HSE gives Si substituting for Hf at the (100) twin boundary in monoclinic HfO2 (charge 0, one solute atom per 1.10 nm²) (remark: not checked against measurements) a Rice-Wang change in the work of separation per solute atom (negative if embrittling) (solute left where the cleavage finds it) of -0.31 eV.

transition-state theory on HSE06-D3(BJ)//r2SCAN+rVV10 with a ωB97M-V cluster correction gives the reaction Zn-O-H* + LaCp3 → Zn-O-La(C5H5)2* + CpH (next cycle's ligand exchange; following O-H* + ZnMe2 → O-ZnMe* + CH4 and then O-ZnMe* + H2O → O-Zn(OH)* + CH4; the grafted Zn is bonded to one O and one OH of the surface) on α-cristobalite SiO2(101) with 4.9 single silanols per nm² (1.63 nm² cell) (remark: r2SCAN+rVV10 missed its lab check on barriers; other bonds change too) a log10 of the rate constant of crossing the barrier in s⁻¹ (from the adsorbed state, 100 °C) of 7.4, a log10 of the rate constant of crossing the barrier in s⁻¹ (from the adsorbed state, 200 °C) of 8.6, a log10 of the rate constant of crossing the barrier in s⁻¹ (from the adsorbed state, 300 °C) of 9.4 and a log10 of the rate constant of crossing the barrier in s⁻¹ (from the adsorbed state, 400 °C) of 9.9.